1. gas-phase reaction Al(Me-amd)(CH3)2 → AlH(CH3)2 + CH3NC(CH3)NCH2, Me-amd: N,N'-dimethylacetamidinate: r2SCAN-D4//PBE0-D3(BJ) (remark: the same calculation in ωB97M-V missed its lab check) ΔH_rxn at 298 K 326.3 kJ mol⁻¹
2. the gas-phase oxidative addition Pt(PF3)3 + SiH4 → PtH(SiH3)(PF3)3: ωB97M-V on a saddle from the learned potential OrbMol-v2 (remark: not checked against measurements; DFT didn't confirm this saddle) saddle-point electronic energy relative to the reactant asymptote on the singlet PES (step 2 of 2) -29.0 kJ mol⁻¹
3. 2H-AlN, phosphorus substitutional on nitrogen, spin-1/2 defect with charge +1 in a roughly C_3v configuration: HSE06 total net spin on aluminum atoms 0.13 electrons, total net spin on nitrogen atoms 0.36 electrons, total net spin on phosphorus atoms 0.52 electrons
4. tetragonal intermetallic TiAl3 (I4/mmm), lanthanum diffusion via vacancies, replacing aluminum, with an aluminum-site vacancy as its partner: optB86b-vdW on r2SCAN geometries (remark: not checked against measurements; activation energies built on it missed their lab check) migration barrier within the (001) plane 1.92 eV, upper bound on the 3D migration barrier 2.50 eV, energy of the highest solute–vacancy exchange transition state above the lowest-energy solute–vacancy pair 1.93 eV
5. amorphous indium gallium zinc oxide with an atomic ratio of In:Ga:Zn = 1:3:2, O atom (bonded to 1 In, 1 Ga and 2 Zn at 1.85 to 2.15 Å), quenched sample no. 2, free of defects: r²SCAN (remark: such values missed their lab check; a learned potential made the glass) ¹⁷O quadrupole coupling constant (C_Q) 1.81 MHz, EFG tensor asymmetry 0.32
6. diamond-cubic Ge, substitutional yttrium dopant, 1E20 defects/cm3 of charge -1, Y relaxes away from the ideal site, no phonon scattering by carriers, single-mode RTA, 300 K: r2SCAN + T-matrix and Boltzmann transport (remark: this method missed its lab check on dopants that give free carriers; rough, as an atom is too loosely held to be harmonic) vibrational frequency below which modes carry 50% of the phonon heat flux 1.1 THz, phonon mean-free-path threshold below which 50% of heat conduction occurs 200 nm
7. amorphous SiN:H network in which H makes up 20% of the atoms (Si44N62H26 cell), reaction Si-H + NH3 → Si-NH2 + H2 of one molecule with one Si-H bond, at one 1.48 Å bond selected for a low transition-state energy, attacked Si coordinated by H (1.48 Å) and three N (1.72, 1.73 and 1.75 Å), leaving H by 1 Si: r2SCAN+rVV10 (remark: the glass is a bond-switching model) zero-point contribution to the precursor-state energy (referenced to the gas-phase molecule and pristine glass) 0.14 eV, zero-point contribution to the reaction energy (referenced to the isolated molecule and the empty glass, by-product in the gas phase) -0.18 eV
8. gas-phase reaction Ni(dmap)2 → Ni(CH3NCH2CH(CH3)O)(dmap) + CH3, dmap: 1-dimethylamino-2-propoxide: optB88-vdW//PBE0-D3(BJ) (remark: not checked against measurements; a ground state's spin is unsure) ΔH_rxn at 298 K 244.9 kJ mol⁻¹
9. β-LiPb (Pm-3m): TASK (remark: not checked against measurements; the lattice has imaginary phonons at 295 K in one or more functionals) AFS (sum of spin-up and spin-down) 37.1 Å⁻², average Fermi velocity 17.1 ×10⁵ m/s, Fermi-level DOS per atom 0.300 states/(eV atom)
10. NbBr5* + H* -> NbBr4* + HBr* step on the Si-terminated NbSi2(10-12) slab: harmonic transition-state theory on optB88-vdW//rev-vdW-DF2 (remark: the same calculation in rev-vdW-DF2 missed its lab check on barriers; a lower path, on which other bonds change too, may exist; probably too high; only an estimate, as no saddle converged; further bonds break past the saddle) base-10 logarithm of the per-site forward rate constant in s⁻¹ at 200 °C and unit coverages -1.1, base-10 logarithm of the per-site forward rate constant in s⁻¹ at 300 °C and unit coverages 1.7, base-10 logarithm of the per-site forward rate constant in s⁻¹ at 400 °C and unit coverages 3.7, log10 of the reverse reaction rate per site in s⁻¹ at unit coverages and 300 °C 6.9
11. diamond cubic Si, complex formed by a substitutional carbon dopant and a substitutional aluminum dopant, charge -1, atom: Si with 3 Si at 2.34 to 2.37 Å and 1 Al at 2.47 Å, 2.5 Å from the defect: HSE06 ΔSCF on r2SCAN geometries (remark: such values missed their lab check; one k-point can split like atoms by about 0.3 eV; the frozen core may make Si's shifts 10 to 20% too large) binding-energy shift of the Si 2p photoemission peak from its position in the defect-free material -0.80 eV
12. reaction H2* → 2 H* on Al-terminated RuAl(100) precovered with 1.9 tmm per nm², 1.07 nm² cell, tmm: trimethylenemethane: optB88-vdW//rev-vdW-DF2 (remark: not checked against measurements) reaction energy relative to isolated adsorbed species, without coadsorbate interactions -0.39 eV
13. CH3NC adsorbed on Mo(321): rev-vdW-DF2 (remark: this method missed its lab check) formation energy taking CH4(g), NH3(g) and H2(g) as reference states 1.07 eV
14. pristine Ru(0001), tricarbonyl(trimethylenemethane)ruthenium adsorbed on a full inhibitor layer of pentanenitrile (bound by BuCN → C5H8N* + ½ H2; 2.5 per nm²), less one molecule per cell,, 1.57 nm² periodic slab model: r2SCAN+rVV10 nearest-neighbour distance from the molecule's Ru to inhibitor N 2.13 Å, d_min(C_molecule–Ru_surface) 1.93 Å, vertical distance of the precursor's Ru above the undisturbed layer's highest heavy atom -0.5 Å, net Bader charge of the adsorbed molecule -0.64 e
15. gas-phase electron-impact dissociative ionization IrFCl3 + e⁻ → F⁺ + IrCl3 + 2e⁻: ωB97M-V//ωB97X-D3(BJ) (remark: not checked against measurements) 0 K thermochemical limit for the reaction 20.48 eV
16. an extra Ga atom in amorphous SiO2 of ordinary density, built by bond switching, charge +2, Fermi level at mid-gap, mean over cells' lowest sites: r²SCAN (remark: not checked against measurements; the glass is a bond-switching model) solution energy with bulk gallium as the reference state 4.04 eV, solution energy referenced to the isolated Ga atom 1.20 eV
17. amorphous indium gallium zinc oxide with an atomic ratio of In:Ga:Zn = 4:2:3, In atom (bonded to 5 O and 1 H; to 6 O without the defect; 2.01 Å from the defect) at interstitial H (charge -1; as H on metal; nearest metals In at 2.0 Å, In at 2.0 Å, In at 2.3 Å, Zn at 3.0 Å and Zn at 3.0 Å): r²SCAN (remark: such values missed their lab check, which had only other elements; a learned potential made the glass; usually not the lowest form at this charge; includes a lasting rearrangement of the glass; the sign means little, as η is near 1) indium-115 quadrupolar coupling C_Q 221 MHz, EFG tensor asymmetry 0.98
18. tetragonal intermetallic Al3V (I4/mmm), tetragonal D0_22, Al excess of 0.2 at.%: r2SCAN + dilute-defect thermodynamics (remark: this method missed its lab check on diffusion in compounds; uses lower magnetic states in which it wasn't relaxed) total effective activation energy (vacancy formation plus migration) for diffusion perpendicular to the c axis by V vacancies at 300 °C 3.77 eV, Arrhenius activation energy of D⊥c for the Al antisite-vacancy pair at 300 °C, including defect formation and migration 4.25 eV, Arrhenius activation energy of D⊥c for the V antisite-vacancy pair at 300 °C, including defect formation and migration 6.49 eV, effective activation energy for Al interstitial-mediated diffusion in the basal plane at 300 °C (formation + migration) 5.57 eV
19. first transition state in the aqueous cleavage of the Si-O bond of Si(OH)2F-OSiH3 (a cluster model of SiO2) by OH⁻ with N(CH3)4⁺, 3 further explicit waters, etchant at 1 mol/L, its parts already together, associative path; at this point: Si-O forms and 2 H transfers: B3LYP-D4/C-PCM interatomic distance r(Si-O) for the bond to the departing group 1.653 Å, magnitude of the imaginary wavenumber 172 cm^-1, bond-forming Si–O distance 2.115 Å, ∠(forming bond, bond to LG) 85 °
20. gaseous WCl5(NEtMe), name: pentachloro(ethylmethylamido)tungsten: binary-encounter-Bethe (BEB) theory on Hartree-Fock orbitals with an ωB97M-V threshold (remark: not checked against measurements; Hartree-Fock's electronic state may differ from DFT's) total electron-impact ionization cross section at the peak 28.4 Å², electron ionization (EI) cross-section peak energy 74 eV
21. TiO2:Sn (rutile, 5 Sn_Ti in 8 f.u.), one quasi-random cell, stress-free, space group Imm2: r2SCAN+rVV10 (remark: not checked against measurements) O contribution to the valence band maximum 1, relative contribution of Ti orbitals to the CB edge 0.86, relative contribution of O orbitals to the CB edge 0.08, relative contribution of Sn orbitals to the CB edge 0.07
22. α-quartz SiO2 (P3221), C on Si's site next to S on O's site, charge 0, atom: S with 1 C at 1.86 Å and 1 Si at 2.09 Å, part of the defect: r²SCAN QTAIM atomic charge of S in the ground state -0.70 e
23. Cl substituting for Co at the Σ9 (221)[1-10] symmetric tilt grain boundary in fluorite CoSi2, with 0.79 solute atoms per square nanometre: PBEsol + Landauer transport (remark: the same calculation in r2SCAN missed its lab check on pure metals' clean boundaries; may not be converged) ΔRA relative to the clean boundary -0.14 fΩ m², area-specific resistance 1.76 fΩ m², mean reflection coefficient for electrons 59.0 %, Landauer conductance per unit area 0.3361 ×10¹⁵ S/m²
24. gas-phase dissociation NbO(OMe)⁺ → Nb(OMe) + O⁺: ωB97M-V//ωB97X-D3(BJ) (remark: not checked against measurements) dissociation energy at 0 K 14.22 eV